Computed values

Heusler HfCo2Sn (Fm-3m), Ni substituting for Co, 1 in 16 / MACE-MPA-0 (machine-learned potential) / substitutional energy -0.2 eV
F4 Fe1 Mg1(001) (C2/c, No. 15), 5.3 Å thick layer / r2SCAN+rVV10 / E$_{vac}$ − E$_{CBM}$ 3.6 eV
Ni2 Rh1 Ru1(100) (I$\bar{4}$m2, No. 119), 7.2 Å thick layer / r2SCAN+rVV10 / E$_{vac}$ − E$_{F}$ 5.1 eV
ZnInAsSe (R3m), (11-20) surface, 8.3 Å film / GGA-PBEsol / E$_{vac}$ − E$_{CBM}$ 4.0 eV
Pb6 S1 Se4 Te1 (P1, No. 1), S$_{\mathrm{Pb}}^{0}$ center (next to 6 Se), periodic cell with 36 atoms / HSE / theoretical largest energy gap near the Fermi level 0.352 eV / theoretical electronic gap between occupied and empty levels 0.223 eV / total spin magnetic moment of the cell 2 Bohr magnetons / maximum spin magnetic moment on a single atom 0.629 Bohr magnetons
Ge1 In1 Te3 (P$\bar{3}$1m, No. 162), isolated sheet, 2-layer slab / PET-OMat-S+D3(BJ) (machine-learned potential) / cleavage energy E$_{cl}$ 0.3 J/m2
Au3 Ba4 (C2/m, No. 12) / GGA-PBEsol / compression modulus 22 GPa
B2 C1 Fe3 Sc6 Zn3 (C2/m, No. 12) / PBEsol+DMFT / largest paramagnetic-state d-shell local moment at long times 0.545 Bohr magnetons / instantaneous d-shell moment (maximum over sites) 1.833 Bohr magnetons / quasiparticle mass enhancement 1/Z 1.318
Ca1 Cu1 Ru1 Si2(100) (I$\bar{4}$m2, No. 119), 9.9 Å thick layer / GGA-PBEsol / DOS near E$_{F}$ (about ±0.2 eV) 0.498 states/eV per atom
Ge1 Ni3 Si2 Ti3, slab cut parallel to the (10$\bar{1}$0) plane, thickness t ≈ 10 Å (ordered-cell indices) / r²SCAN / DOS near E$_{F}$ (about ±0.2 eV) 0.675 states/eV per atom
B4 Mo3 (Immm, No. 71) / r²SCAN / E$_{form}$ -0.4 eV atom⁻¹
Mo4 Ta3 (I4/mmm, No. 139) / EAM (force field) / c$_{44}$ 100.7 GPa / VRH Poisson's ratio 0.319 / polycrystalline P-wave velocity 5.119 km/s / shear sound speed (polycrystalline) 2.639 km/s / elastic-constant Debye temperature T$_{D}$ 345.2 K
Ga2 Sc1 Y2 (P4/mbm, No. 127), Lu$_{\mathrm{Y}}$ center, 1 in every 12 substituted / r²SCAN / DOS near E$_{F}$ (about ±0.4 eV) 0.868 states/eV per atom
As3 La2 Pd4 Te1 (P$\bar{4}$m2, No. 115), v$_{\mathrm{As}}^{0}$ center (5-fold site), 30-atom supercell, referenced to the pure elements / PET-OMat-S (machine-learned potential) / E$_{form}$ 2.0 eV
C4 Ga1 Ti8 (C2/m, No. 12), Mn$_{\mathrm{Ti}}$ center (site 2 of 2), 1 in every 16 substituted / GGA-PBEsol (remark: doubtful: it relaxed to a cell whose proportions differ from the given one's by over 8%) / substitutional energy 1.3 eV
strontium tin oxide (Imma, No. 74), Ba$_{\mathrm{Sr}}$ center, Ba doping level: 25% / GGA-PBEsol / median energy of optical transitions 8.210 eV
Al1 La9 Sn2 (P4/mmm, No. 123), Al$_{\mathrm{La}}^{0}$ center (site 1 of 4), 24-atom supercell, referenced to the pure elements / r2SCAN+SOC (remark: doubtful: it includes the strain energy of another functional's geometry) / E$_{form}$ -0.4 eV
Co3 Si1 (P6$_{3}$/mmc, No. 194), Li$_{\mathrm{Si}}$ center, Li doping level: 16.7% / GGA-PBEsol / degree of spin polarisation around E$_{F}$ -49.52 % / maximum spin magnetic moment on a single atom 1.219 Bohr magnetons
Hg3ZnS4 (Cm) / Stillinger-Weber (force field) / compression modulus 69 GPa
As1 Sc4 Te3 (I4/mmm, No. 139) / vdW-DF3-opt2 / DOS near E$_{F}$ (about ±0.4 eV) 0.613 states/eV per atom
Ru3 Sn7 (Im$\bar{3}$m, No. 229), Pd$_{\mathrm{Ru}}$ center, 1 in every 12 substituted / r²SCAN / a 9.410 Å / average nearest-neighbor distance at the 9-coordinate dopant site 2.844 Å / volume change per atom 0.164 %
Nb2 Ta1 (I4/mmm, No. 139) / GGA-PBEsol / average volume per atom 18 Å3/atom
C1 Cs1 N1 Se1(010) (Pnma, No. 62), 9.5 Å thick layer / PET-MAD-S 1.6 (machine-learned potential) / E$_{surf}$ 0.1 J/m2
Ba6 Hf1 O8 (Fm$\bar{3}$m, No. 225) / HSE / theoretical largest energy gap near the Fermi level 3.728 eV / theoretical electronic gap between occupied and empty levels 3.728 eV
Cu1 In1 Mg1 Pt1(110) (F$\bar{4}$3m, No. 216), 11.2 Å thick layer / HSEsol / DOS near E$_{F}$ (about ±0.2 eV) 0.292 states/eV per atom
Br1 H1 S1 Tl2, slab cut parallel to the (100) plane, approximately 12 Å thick, indexed in the ordered unit cell, with Cs on the outermost Tl sites / HSE / theoretical smallest valence-to-conduction band gap at the same k-point 2.889 eV
Ge4 S1 Se7 Sn4 (Pm, No. 6), Te$_{\mathrm{Se}}$ center (site 5 of 5), 1 in every 14 substituted / mBEEF (remark: doubtful: it includes the strain energy of another functional's geometry) / substitutional energy 0.3 eV
Ca1 Pt2 Y1 (P4/mmm, No. 123), v$_{\mathrm{Pt}}^{0}$ center, periodic cell with 32 atoms / HISS / DOS near E$_{F}$ (about ±0.4 eV) 0.375 states/eV per atom
At3 La1 (Cmcm, No. 63) / DFT-LDA / E$_{form}$ -1.6 eV atom⁻¹
Nb1 S8 Ta2 W1 (P3m1, No. 156), Se$_{\mathrm{S}}$ center (site 4 of 8), 1 in every 32 substituted / GAM (remark: doubtful: the cells may differ in a second way, such as a distortion that only some of them made, so their differences needn't come from the stated change) / DOS near E$_{F}$ (about ±0.4 eV) 0.490 states/eV per atom
tellurium(0001) (P3$_{1}$21, No. 152), 7.9 Å thick layer / PBEsol+D3(BJ) / E$_{vac}$ − E$_{F}$ 4.7 eV [measured: Te (P3121): work function 4.7 eV (polycrystal, preferred literature value)]
K1 Te2 Tl1 (I4/mcm, No. 140), Sb$_{\mathrm{Te}}$ center, 1 in every 16 substituted / r²SCAN / a 8.714 Å / cell parameter along the c axis 7.536 Å / average nearest-neighbor distance at the 2-coordinate dopant site 2.886 Å / volume change per atom -0.113 %